Simulation summary

[DFT-HSE06] monoclinic As1 Au1 Na1 Rb1 (P2_1/m): calculated energy band gap = 1.01 eV
[DFT-r2SCAN] monoclinic Cu1 Ga3 Zn1 (C2/m): mean Cu Bader volume = 14.5 Å³, mean Zn Bader volume = 15.6 Å³, mean Ga Bader volume = 17.4 Å³
[r2SCAN+rVV10 shifted to the HSE06 gap] triclinic Na5P3O10·6H2O (P-1): static refractive index n(0) = 1.48, high-frequency dielectric constant ε∞ = 2.18, RI at 589 nm = 1.49, birefringence Δn at long wavelengths = 0.014, birefringence value (Δn) at λ = 589 nm = 0.014, νd = 82; vs experiment: refractive index = 1.449 (at 589 nm, least principal value)
[DFT-r2SCAN] tetragonal Hf1 Ni1 Ti4 (P4/mmm): Fermi-level density of states g(EF) in the presence of SOC = 1.06 per eV per atom, atomisation energy per atom including spin-orbit effects = 4.95 eV/atom
[r2SCAN+rVV10] monoclinic Br2 Ge1 I1 Tl1 (Cm): electron effective mass at 4° from the c axis = 0.073 mₑ, mn* at 4° to the bc-plane normal = 0.98 mₑ, electron effective mass along b = 1.1 mₑ
[DFT-r2SCAN] trigonal Nb1 Ru1 Ta1 (P3m1): mean Ta Bader volume = 14.8 Å³, mean Nb Bader volume = 15.0 Å³, mean Ru Bader volume = 19.1 Å³
[r2SCAN+rVV10] monoclinic Ag2 K3 Na1 Sb2 (Pm): energy above hull (E_hull) = 15 meV/atom, cohesive energy Ec = 2.43 eV/atom, density = 3.95 g/cm³, formation energy with SOC = -0.451 eV/atom
[r2SCAN + SOC] monoclinic Al1 Fr2 Ga1 Se4 (C2): electronic band gap at the r2SCAN+SOC level = 3.00 eV